Simulation summary

compound, functional, "q(Ni) (Hirshfeld, reactant 1) [e]", reacting O-H bond distance in reactant 2 [angstrom], Mayer bond order of the reacting O-H bond in the second reactant, Hirshfeld charge of the oxygen atom in the second reactant [e]
formation of NiH(OH)(PF3)3 from Ni(PF3)3 and H2O by gas-phase oxidative addition, ωB97X-D3(BJ), -0.19, 0.96, 1.00, -0.33